DFT-r2SCAN gives AlN (P63mc) (wurtzite structure, in compression along [10-10], other stresses relaxed) a Young's modulus (at small strain) of 351 GPa. r²SCAN+rVV10 predicts that atomic O adsorbed on diamond(100)-(2×1), with one H on each dimer atom (coverage 0.99 per nm², reacted: OH (with H from the surface, on C)) has a shortest bond from adsorbate O to surface C of 1.42 Å and a shortest bond from adsorbate O to surface H of 0.96 Å. r²SCAN molecular dynamics gives one impact of a neutral 50 eV Ar atom on Si0.5Ge0.5(100)-(2×1), with one Cl on each dimer atom (incident along the normal, aimed at a point 0.1 Å from the middle of the widest gap between the top atoms, on a line that passes 1.85 Å from Ge 1.2 Å below the top and 0.23 Å from Ge 2.5 Å below the top, slab at 0 K, depths below the host's highest atom, negative above it) (remark: one trajectory, not a mean) a kinetic energy of the slab (at 0.8 fs) of 0.00 eV, a kinetic energy of the slab (at 5 fs) of 0.00 eV, a kinetic energy of the slab (at 9.2 fs) of 0.00 eV, a kinetic energy of the slab (at 13.4 fs) of 0.01 eV, a kinetic energy of the slab (at 17.6 fs) of 0.04 eV and a kinetic energy of the slab (at 21.9 fs) of 0.10 eV. DLPNO-CCSD(T)/CBS//B3LYP-D4 plus ωB97M-V/SMD solvation gives the formation of Si(SiH3)3(OP(O)(OH)2) and HF from SiF(SiH3)3 and H3PO4 in water (undissociated molecules at 1 mol/L in pure water, no explicit solvent) (remark: checked against only a few measurements; the continuum hydrates HF too weakly) a Gibbs energy of reaction at 25 °C of 29.4 kJ/mol. HSE06 ΔSCF on r²SCAN+rVV10 geometries gives a Si atom (in C4H12NSi; bonded to 2 H and N, and to O of the surface) of the adsorbed product of the step O-H* + SiH2(NHtBu)2 → O-SiH2(NHtBu)* + tBuNH2 on amorphous SiO2 surface at a coverage of 4.1 OH per nm² (coverage 0.69 per nm²) (remark: its lab check passed, but had no case like this; one small patch, and a learned potential made the glass; the surface is metastable, as it has a lower form; the product may have lower forms) a core-level Si 2p3/2 binding energy (from the vacuum level of the adsorbate-free surface, calibrated to one measured line) of 107.49 eV and a core-level Si 2p3/2 binding-energy shift (relative to the substrate's own line) of -1.42 eV. r²SCAN+rVV10 gives the reaction Ru(PhEt)(Et-chd) → Ru(PhEt)* + Et-chd* (Ru(PhEt)(Et-chd) = (1-ethyl-1,4-cyclohexadiene)(ethylbenzene)ruthenium) at a full inhibitor layer of bis(dimethylamino)dimethylsilane (bound by SiMe2(NMe2)2 → SiC6H17N2* + ½ H2; 1.9 per nm²), less one molecule per cell, on clean Ru(0001) surface (1.57 nm² cell) (remark: not checked against measurements) a transition-state energy (relative to the separated reactants) of -0.75 eV, an activation barrier (from the adsorbed state) of 0.85 eV, a shift of the transition-state energy by the inhibitor (inhibited less uninhibited surface, each at its best site) of 1.36 eV and a reaction energy (from the separated reactants to the adsorbed products) of -1.73 eV. HSE06 ΔSCF on r²SCAN+rVV10 geometries gives a surface Cu atom (bonded to O; 2.8 Å below the adsorbate-free surface's top heavy atom) beside the adsorbed product of the step HfCl4 → HfCl3* + Cl* on pristine Cu2O(111) (coverage 0.81 per nm²) (remark: its lab check passed, but had no case like this; another termination may be more stable; the surface is metastable, as it has a lower form; its calibration, in a metal, may not carry over; the product may have lower forms; less sure, as electrons probably drifted into a level that the hole pulls down; less sure for a transition metal in a compound) a core-level Cu 2p3/2 binding energy (from the vacuum level of the adsorbate-free surface, calibrated to one measured line) of 937.71 eV. optB88-vdW//rev-vdW-DF2 predicts that the reaction Al(CH3CH(CH2)CH3)* + H* → Al* + CH3CH(CH3)CH3* on Al-terminated RuAl(100) (remark: this method puts whole depositions too far uphill) has a reaction energy (each species adsorbed separately) of -0.36 eV.